Computed values

HSE06 predicts that orthorhombic Ga4Pt2ScSr (Amm2, No. 38) has a density of states within about 0.2 eV of the Fermi energy of 0.429 states/eV per atom.
r2SCAN+SOC predicts that trigonal OsTa2 (P-3m1, No. 164) has a density of states within about 0.2 eV of the Fermi energy of 0.362 states/eV per atom.
MS-PBEl predicts that tetragonal CuHf3Ir2 (P4/mmm, No. 123) has a density of states within about 0.2 eV of the Fermi energy of 0.629 states/eV per atom.
PBEsol gives orthorhombic RuV3 (Immm, No. 71) a density of states within about 0.2 eV of the Fermi energy of 0.640 states/eV per atom, a mean Fermi speed of 4.425 10⁵ m/s, a free-carrier plasma energy averaged over all directions of 5.844 eV and a direction-averaged resistivity scaling figure of merit (ρ0λ) of 8.047 10⁻¹⁶ Ω m².
rVV10 predicts that trigonal HfS3SeTa (P3m1, No. 156) has a density of states within about 0.2 eV of the Fermi energy of 0.435 states/eV per atom, a G_VRH of 26.85 GPa, a Young's modulus (Voigt–Reuss–Hill average) of 66.36 GPa, a single-crystal elastic constant C11 of 135.4 GPa, a single-crystal elastic constant C12 of 29.25 GPa and a single-crystal elastic constant C13 of 12.36 GPa.
PBEsol predicts that monoclinic Al3V2 (C2/m, No. 12) (+2% uniaxial strain along [001], other dimensions held) has a density of states within about 0.2 eV of the Fermi energy of 0.423 states/eV per atom, an E_strain of 4.195 meV atom⁻¹ and a uniaxial stress (tension positive) of 4.628 GPa.
r2SCAN gives orthorhombic NbPSbW (Imm2, No. 44) a density of states within about 0.2 eV of the Fermi energy of 0.406 states/eV per atom, a mean Fermi speed of 4.856 10⁵ m/s, a free-carrier plasma energy averaged over all directions of 3.985 eV and a direction-averaged resistivity scaling figure of merit (ρ0λ) of 17.09 10⁻¹⁶ Ω m².
r2SCAN gives hexagonal GeIrZr (P-62m, No. 189) a density of states within about 0.2 eV of the Fermi energy of 0.487 states/eV per atom.
r2SCAN predicts that orthorhombic Au4InLu (Cmmm, No. 65) has a density of states within about 0.2 eV of the Fermi energy of 0.316 states/eV per atom, a free-carrier plasma energy averaged over all directions of 5.386 eV and a direction-averaged resistivity scaling figure of merit (ρ0λ) of 14.32 10⁻¹⁶ Ω m².
r2SCAN predicts that tetragonal AsLa2O2 (I4/mmm, No. 139) has a density of states within about 0.2 eV of the Fermi energy of 0.209 states/eV per atom, a G_VRH of 28.10 GPa, a Young's modulus (Voigt–Reuss–Hill average) of 74.16 GPa, a single-crystal elastic constant C11 of 125.3 GPa, a single-crystal elastic constant C12 of 56.50 GPa and a single-crystal elastic constant C13 of 36.40 GPa.
vdW-DF3-opt1 gives cubic IrNb3 (Pm-3n, No. 223) (+1% biaxial strain in the (001) plane) a density of states within about 0.2 eV of the Fermi energy of 0.707 states/eV per atom, an E_strain of 4.682 meV atom⁻¹ and an avg. in-plane stress (+ = tension) of 4.783 GPa.
PBEsol predicts that cubic PtRuScZr (F-43m, No. 216) (+2% biaxial strain in the (001) plane, other dimensions held) has a density of states within about 0.2 eV of the Fermi energy of 0.735 states/eV per atom, a mean Fermi speed of 4.428 10⁵ m/s, an E_strain of 13.91 meV atom⁻¹ and an avg. in-plane stress (+ = tension) of 6.245 GPa.